DFT results

LuNbSe₄ in P6̄m2, no. 187, point defect Mo_{Nb}, -1% (0001) epitaxial strain, dopant fraction 1/4
functional: r2SCAN+D3(BJ)-ATM
remark: doubtful
density of states within about 0.4 eV of the Fermi energy: 0.701 states/eV per atom

SnPtSe4, sheet
functional: HSE06
theoretical band gap Eg: 1.59 eV

ordered CdAs₀.₅P₁.₅ in C2, no. 5
functional: PET-OMAD-S (machine-learned potential)
bulk elastic modulus: 48 GPa

diamond (carbon)
functional: HSE06@PBE
theoretical largest spacing between adjacent energy levels near the Fermi level: 5.312 eV
theoretical ε(lowest unoccupied) − ε(highest occupied): 5.312 eV
experiment: band gap = 5.45 eV (diamond, undoped)

ordered YTa₀.₅Nb₀.₅O₄ in Immm, no. 71
functional: AM05
remark: doubtful: the cell and its end members may not have kept one structure
mixing energy relative to YTaO₄ and YNbO₄ in the Cmmm structure: -0.267 meV/atom

γ-tin difluoride
functional: LDA
theoretical Eg (direct): 3.629 eV

ZrGe₂Si₃N₈ in Pm, no. 6, neutral point defect V_{N} (site 8 of 8), 42-atom host supercell
functional: PBEsol
mean outward relaxation of the nearest neighbours around the defect: -0.066 angstrom
maximum host-atom displacement Δr_max: 0.108 angstrom

GaS (gallium monosulfide) in P6̄m2, no. 187, 2D form, 1-layer
functional: revPBE
effective mass of electrons: 0.52 mₑ

Ag₃Zn in Pm3̄m, no. 221
functional: PBEsol
density of states within about 0.2 eV of the Fermi energy: 0.269 states/eV per atom
mean Fermi speed: 12.32 10⁵ m/s

VNbO₄ (110) in I4₁md, no. 109, slab thickness = 9.4 Å
functional: PBEsol
electron work function: 5.28 eV

TaSTe in R3m, sheet, 3 layers
functional: revPBE
density of states within about 0.2 eV of the Fermi energy: 0.980 states/eV per atom

2H-WSSe, 2D form, 1-layer
functional: MACE-MPA-0+D3(BJ) (machine-learned potential)
cleaving energy: 0.52 J/m^2

IrCoAl₂ (110) in Fm3̄m, no. 225, slab thickness = 8.3 Å
functional: r2SCAN
theoretical band gap Eg: 0.00 eV

TiWCP (112̄0) in R3m, no. 160, slab thickness = 7.8 Å
functional: PBEsol
theoretical band gap Eg: 0.00 eV

ordered Sc₀.₆Al₀.₄N (100) in C2/m, no. 12, slab thickness = 8.8 Å
functional: PBEsol
γ_surf: 3.06 J/m^2

Cd2ZnSeTe2 in P3m1
functional: B3LYP
theoretical largest spacing between adjacent energy levels near the Fermi level: 1.595 eV
theoretical ε(lowest unoccupied) − ε(highest occupied): 1.595 eV

CaF2-type cobalt disilicide (111), slab thickness = 6.1 Å
functional: PBE
density of states within about 0.2 eV of the Fermi energy: 0.552 states/eV per atom

thortveitite-type In2Ge2O7 in C2/m, (110) surface, 5.3 Å film
functional: HSE06@PBE
theoretical band gap Eg: 3.18 eV
experiment: bulk In2Ge2O7 (C2/m): band gap = 4.43 eV

beta-dimagnesium silicide, neutral point defect Cuᵢ, 24-atom host supercell
functional: SCAN
theoretical ε(lowest unoccupied) − ε(highest occupied): 0.000 eV

Cu2TeSe in P-6m2, (11-20) surface, 4.1 Å film
functional: PBEsol
density of states within about 0.2 eV of the Fermi energy: 1.001 states/eV per atom

HfTa₂C₃ in P2/m, no. 10, neutral point defect V_{Ta} (site 2 of 3), 24-atom host supercell
functional: PBE
density of states within about 0.4 eV of the Fermi energy: 0.216 states/eV per atom

ScSbSeTe₂ in R3m, no. 160, 2D form, 2 layers thick
functional: rVV10
remark: doubtful
electron affinity (EA): 4.26 eV

Cd₂HgSSe₂ (100) in Imm2, no. 44, slab thickness = 6.4 Å
functional: PBE+D3
valence band maximum below the vacuum level: 5.55 eV

PdNiAlBi in Pmn2₁, no. 31
functional: PBE
cell volume per atom: 17.5 Å³/atom